Calculated properties

With HSE06, we obtain for Ca2PtO4 (Cmmm, No. 65) (under an applied pressure of 12 GPa) a m_e* of 0.96 m0. Calculations on AsF3 (P63/mmc) with HSE03 yield a m_e* of 1.30 m0. Calculations on C2H4N2NiO4 (P21/c, No. 14) with rVV10 (remark: not the ground state; doubtful) yield a m_e* of 9.17 m0. Calculations on Ca3Nb2O8 (R-3m, No. 166) with mBJ (remark: doubtful) yield a m_e* of 2.17 m0. With PBEsol, we obtain for LuTaO4 (Cmc21, No. 36) (+3% uniaxial strain parallel to [001]) a m_e* of 1.62 m0. Calculations on ordered PbHf0.5Zr0.5O3 (P4/mmm, No. 123) with MGGAC (remark: doubtful) yield a m_e* of 0.28 m0. With r2SCAN, we obtain for HgCd6S7 (R3m, No. 160) a m_e* of 0.13 m0. With PBEsol, we obtain for YAl6BN8 (P3m1, No. 156) (remark: doubtful) a m_e* of 1.64 m0. Calculations on beta-SnSe (Cmcm) (+1% uniaxial strain along [001]) with r²SCAN+rVV10 yield a m_e* of 0.19 m0. Calculations on urea (CH4N2O) (under an applied pressure of 2 GPa) with HSE06+D3 yield a m_e* of 0.78 m0. Calculations on CsRb2BiO4 (I-42m, No. 121) with vdW-DF-cx yield a m_e* of 0.69 m0. With PBEsol, we obtain for RuCuC5N6O (I4mm, No. 107) (remark: doubtful) a m_e* of 1.99 m0.